{"formula": "oxidative attack of aqueous HO₂⁻ on the Si–Ge bond of the Si(OH)₃–Ge(SiH₃)₃ cluster model of SiGe", "case": "3 extra explicit H2O, [etchant] = 1 M, multistep oxidation pathway", "xc": "PBE0-D3(BJ)/SMD//B3LYP-D4", "remark": "this method missed its lab check; another path, with a much lower barrier, may be taken instead; ωB97M-V's barriers for Ge and SiGe are far above those from measured etch rates", "overall free-energy barrier ΔG‡ (25 °C, largest climb from the reactants or any earlier minimum) [kJ/mol]": 41.4, "decadic logarithm of the Eyring–Polanyi rate per bond in s⁻¹ at 25 °C with etchant at 1 mol dm⁻³": 5.5}
{"formula": "amorphous indium-zinc oxide (5:1 In:Zn)", "case": "O atom (bonded to 4 In at 2.09 to 2.28 Å) (the higher in coupling of 2 such), non-defective cell, melt-quench realization 5", "xc": "LAK on r²SCAN geometries", "remark": "such values missed their lab check; a learned potential made the glass", "¹⁷O QCC (C_Q) [MHz]": 2.28}
{"formula": "amorphous In-Ga oxide (In:Ga = 2:1)", "case": "In atom (bonded to 6 O; 2.51 Å from the defect) at interstitial H (charge +1; as a hydroxyl; nearest metals In at 2.5 Å, In at 2.5 Å, In at 2.6 Å, In at 2.9 Å and Ga at 3.0 Å)", "xc": "HSE06 on r²SCAN geometries", "remark": "such values missed their lab check, which had only other elements; a learned potential made the glass", "¹¹⁵In NMR quadrupolar coupling parameter C_Q [MHz]": -79}
{"formula": "transfer of CH₂CHCH₂ from adsorbed Rh(CH₂CHCH₂) to the Rh(100) surface, leaving a Rh adatom", "xc": "optB88-vdW//rev-vdW-DF2", "remark": "this method puts whole depositions too far uphill", "reaction energy E_rxn, non-interacting separate adsorbates [eV]": -0.08}
{"formula": "bare monoclinic-phase ZrO₂ (001) substrate", "case": "surface O atom (bonded to 2 Zr, and to Mo of the adsorbate; 0.4 Å above the adsorbate-free surface's top heavy atom; one of 2 alike) beside reacted MoO2Cl2 (split into ClMoO2 (on O and Zr) and Cl (on Zr)), 0.93 nm⁻² coverage", "xc": "r²SCAN+rVV10", "remark": "the surface is metastable, as it has a lower form; other products may be lower", "shortest O-Zr bond distance [angstrom]": 2.14, "longest O–Zr bond length [angstrom]": 2.20, "oxygen–molybdenum bond distance to the adsorbate [angstrom]": 1.94}
{"formula": "w-Zn₀.₆₇Mg₀.₃₃O(0001) capacitor (Cu(111) electrodes, shorted, V = 0)", "case": "single-domain ordered-alloy slab with 8 cation planes, minority cations forming zigzag chains, fcc copper strained to fit the slab, atomically abrupt interfaces", "xc": "r²SCAN+rVV10", "remark": "not checked against measurements; a band edge is near the Fermi level in r2SCAN+rVV10, so carriers may spill into the film", "out-of-plane polarization P_z of the film's central structure, evaluated at zero field with the nonpolar layered hexagonal phase as the reference [μC/cm2]": 83.8, "electric flux density at the center of the film [μC/cm2]": 84.4}
{"formula": "β-gallium oxide", "sg": "C2/m, #12", "case": "Sb at the Ga position, Ga site with 6 O ligands, mean bond length 2.00 Å, net spin moment 0 μB when the charge is +2 and 1 μB when it is +1", "xc": "r²SCAN + one-dimensional multiphonon theory with HSE06 coupling", "remark": "one charge is never the lowest (negative U); from an extrapolated curve; near or past the s-wave limit, so it only shows fast capture; such values missed their lab check badly, and real capture can be far faster", "electron-capture cross section of the +2 charge state at 300 K, direct multiphonon process [cm²]": 9.5e-14}
{"formula": "O_i near the SiO₂/4H-SiC interface, polar (0001) and (000-1) faces", "case": "3.1 Å into the amorphous SiO2 from interface 1, the Si face, (0001), of 4H-SiC against SiO2, bonded to 1 O + 1 Si at charge 0, bonded to 2 Si at charge -2", "xc": "HISS", "remark": "one site in one model; the same calculation in HSE06 missed its lab check", "position of the 0/-2 charge transition level relative to the valence-band maximum of 4H-SiC [eV]": 1.79}